Crystal; Case; Functional; Remark; Fermi contact term for ⁶⁹Ga [MHz]; ⁶⁹Ga anisotropic hyperfine parameter b (A∥ = a + 2b) [MHz]
GaN; manganese-magnesium pair (MnGa–MgGa), charge 0, spin 3/2, about Cs symmetry, nucleus: Ga with 4 N at 1.94 to 1.98 Å, 3.17 Å from the atom with the most spin, mean of 2 alike; PBEsol on HSE06 geometries; the isotropic part lacks core polarization; 14.6; 0.94